DFT results

1. Cs1 I6 La1 Li2 (space group R-3): r2SCAN+rVV10 average net Bader charge per Cs atom 0.85 e, average net Bader charge per Li atom 0.91 e, average net Bader charge per La atom 1.90 e, average net Bader charge per I atom -0.76 e
2. Bi1 Pd1 Sb1 (space group Pmn2_1): r2SCAN+rVV10 average net Bader charge per Pd atom -0.55 e, average net Bader charge per Bi atom 0.33 e, average net Bader charge per Sb atom 0.22 e
3. Am5CmN6 (space group C2/m): r²SCAN average net Bader charge per Am atom 1.64 e, average Bader charge of Cm 1.72 e, average net Bader charge per N atom -1.65 e
4. Ba1 Ca7 Mg5 (space group Imm2): r²SCAN average net Bader charge per Ba atom 0.95 e, average net Bader charge per Ca atom 0.95 e, average net Bader charge per Mg atom -1.51 e
5. Cu2 Mn1 O4 Sb1 (space group P-3m1): r2SCAN+U average net Bader charge per Cu atom 0.61 e, average net Bader charge per Mn atom 1.73 e, average net Bader charge per Sb atom 1.94 e, average net Bader charge per O atom -1.22 e
6. Ga6 Ti3 V2 (space group Pmmn): r²SCAN average net Bader charge per Ti atom 1.21 e, average net Bader charge per V atom 0.55 e, average net Bader charge per Ga atom -0.79 e
7. Co1 Ir1 La8 Pt2 (space group P2/m): r²SCAN average net Bader charge per La atom 1.09 e, average net Bader charge per Co atom -1.90 e, average net Bader charge per Ir atom -2.38 e, average net Bader charge per Pt atom -2.21 e
8. Ga10 La2 Rh1 (space group I4/mmm): r²SCAN average net Bader charge per La atom 1.45 e, average net Bader charge per Rh atom -1.06 e, average net Bader charge per Ga atom -0.19 e
9. Ca2 H8 Pa1 (space group Immm): r²SCAN average net Bader charge per Ca atom 1.49 e, average net Bader charge per Pa atom 2.10 e, average net Bader charge per H atom -0.64 e
10. Pd6 Si5 (space group P2_1/m): r²SCAN average net Bader charge per Pd atom -0.62 e, average net Bader charge per Si atom 0.74 e
11. Ca2 Ga3 Pt1 (space group P6_3/mmc): r²SCAN average net Bader charge per Ca atom 1.33 e, average net Bader charge per Pt atom -1.61 e, average net Bader charge per Ga atom -0.35 e
12. C15H12S8 (space group P2_1/c): r2SCAN+rVV10 average net Bader charge per C atom -0.21 e, average net Bader charge per H atom 0.04 e, average net Bader charge per S atom 0.33 e
13. Cs3RbNp2Te6 (space group C2/m): r2SCAN+rVV10 average net Bader charge per Cs atom 0.76 e, average net Bader charge per Rb atom 0.76 e, average net Bader charge per Np atom 1.73 e, average net Bader charge per Te atom -1.08 e
14. Ca3 Mg4 Pt4 (space group Immm): r²SCAN average net Bader charge per Ca atom 1.39 e, average net Bader charge per Mg atom 1.49 e, average net Bader charge per Pt atom -2.53 e
15. NiPt5Al2 (space group Pbam): r²SCAN average net Bader charge per Ni atom 0.30 e, average net Bader charge per Pt atom -0.93 e, average net Bader charge per Al atom 2.17 e
16. TaVRu2Sb2 (space group Pm): r²SCAN average net Bader charge per Ta atom 1.34 e, average net Bader charge per V atom 1.12 e, average net Bader charge per Ru atom -1.15 e, average net Bader charge per Sb atom -0.08 e